Computed values

[PBE] NdFe2Ni6Ge3 in C2/c: lattice constant a = 6.468 angstrom, cell parameter along the b axis = 14.21 angstrom, c = 7.611 angstrom, β (conventional cell) = 112.7 deg
[PBE] barium zirconium lead oxide (Ba₂ZrPbO₆) in No. 123, biaxially strained by -0.5% in the (110) plane: lattice constant a = 6.027 angstrom, c = 4.266 angstrom, calculated density = 7.169 g/cc, ⟨d_NN⟩ = 2.283 angstrom, distance from oxygen to the closest atom in its first coordination shell = 2.077 angstrom, first-shell O bond distance (max.) = 2.189 angstrom
[LDA] Cd3 Se2 Te2 Zn1 in No. 35, uniaxial strain ∥ [010]: +0.75%: lattice constant a = 8.628 angstrom, cell parameter along the b axis = 8.756 angstrom, c = 6.066 angstrom, calculated density = 5.912 g/cc, ⟨d_NN⟩ = 2.560 angstrom, distance from cadmium to the closest atom in its first coordination shell = 2.632 angstrom
[PBEsol] Zn3P2 in Pn-3m: lattice constant a = 5.619 angstrom, calculated density = 4.832 g/cc, ⟨d_NN⟩ = 2.433 angstrom; vs lab value: Zn3P2 (tetragonal, P42/nmc): density = 4.55 g/cm³ (286 K)